r2SCAN run on tetragonal CaZn4Ga3 [#123] finished: (ρλ)_max (worst transport axis) = 17.9 ×10⁻¹⁶ Ω m²
r2SCAN run on orthorhombic YMgZn3 [#63] finished: (ρλ)_max (worst transport axis) = 47.3 ×10⁻¹⁶ Ω m²
r2SCAN run on SrAgSn2 [Cmcm] finished: (ρλ)_max (worst transport axis) = 74.4 ×10⁻¹⁶ Ω m²
r2SCAN run on tetragonal BaSr2CaAu [#123] finished: (ρλ)_max (worst transport axis) = 31.9 ×10⁻¹⁶ Ω m²
r2SCAN run on monoclinic Y4Pd2O [#11] finished: (ρλ)_max (worst transport axis) = 37.3 ×10⁻¹⁶ Ω m²
r2SCAN run on monoclinic TiTaNb4 [#12] finished: (ρλ)_max (worst transport axis) = 8.14 ×10⁻¹⁶ Ω m²
r2SCAN+rVV10 run on orthorhombic Ba2AgPuS5 [#36] finished: (ρλ)_max (worst transport axis) = 378 ×10⁻¹⁶ Ω m², charge-current spin polarization P_j = -15 %
r2SCAN run on Zr12AuIn3 [P4/mmm] finished: (ρλ)_max (worst transport axis) = 19.5 ×10⁻¹⁶ Ω m²
r2SCAN run on monoclinic Mg12Ag2Ga5 [#12] finished: (ρλ)_max (worst transport axis) = 25.7 ×10⁻¹⁶ Ω m²
r2SCAN run on orthorhombic VMoB4 [#71] finished: (ρλ)_max (worst transport axis) = 9.35 ×10⁻¹⁶ Ω m²
r2SCAN+rVV10 run on monoclinic MnAsTe4 [#10] finished: (ρλ)_max (worst transport axis) = 32.6 ×10⁻¹⁶ Ω m², charge-current spin polarization P_j = 20 %
r2SCAN run on In3Al [R-3m] finished: (ρλ)_max (worst transport axis) = 8.96 ×10⁻¹⁶ Ω m²
r2SCAN run on tetragonal YAl6 [#125] finished: (ρλ)_max (worst transport axis) = 39.8 ×10⁻¹⁶ Ω m²
r2SCAN run on Cu6Al [R-3] finished: (ρλ)_max (worst transport axis) = 7.96 ×10⁻¹⁶ Ω m²
r2SCAN+rVV10 run on La3PtTe2 [I4/mmm] finished: (ρλ)_max (worst transport axis) = 64.5 ×10⁻¹⁶ Ω m², charge-current spin polarization P_j = -1 %
r2SCAN+rVV10 run on monoclinic La6Sb3P2Se [#12] finished: (ρλ)_max (worst transport axis) = 50.9 ×10⁻¹⁶ Ω m²
r2SCAN run on hexagonal LaNi6As4 [#187] finished: (ρλ)_max (worst transport axis) = 23.6 ×10⁻¹⁶ Ω m²
r2SCAN+rVV10 run on monoclinic Ge2AsTe4 [#12] finished: (ρλ)_max (worst transport axis) = 34.7 ×10⁻¹⁶ Ω m²
r2SCAN run on rhombohedral TaNb6Ge [#166] finished: (ρλ)_max (worst transport axis) = 12.7 ×10⁻¹⁶ Ω m²
r2SCAN run on orthorhombic Ca3Ir2Cu2Si4 [#71] finished: (ρλ)_max (worst transport axis) = 76.4 ×10⁻¹⁶ Ω m²
r2SCAN run on orthorhombic La12ZnSi5 [#71] finished: (ρλ)_max (worst transport axis) = 48.6 ×10⁻¹⁶ Ω m²
r2SCAN run on monoclinic Mg5Zn2Ga5 [#12] finished: (ρλ)_max (worst transport axis) = 12.3 ×10⁻¹⁶ Ω m²
r2SCAN run on monoclinic Fe3Ni7Pd2 [#12] finished: (ρλ)_max (worst transport axis) = 15.3 ×10⁻¹⁶ Ω m², charge-current spin polarization P_j = 67 %
r2SCAN run on tetragonal Fe2Al [#141] finished: (ρλ)_max (worst transport axis) = 17.5 ×10⁻¹⁶ Ω m², charge-current spin polarization P_j = 69 %